First-principles data

bare non-crystalline InGaZnO4, surface Ga atom (bonded to 4 O, and to F of the adsorbate; 1.7 Å below the adsorbate-free surface's top heavy atom) beside intact adsorbed XeF2, θ = 0.86 nm⁻² by HSE06 ΔSCF on r2SCAN+rVV10 geometries (remark: its lab check passed, but had no case like this; one small patch, and a learned potential made the glass; at best metastable, as a reacted form is lower) -> Ga 2p3/2 binding energy shift relative to the substrate peak -0.04 eV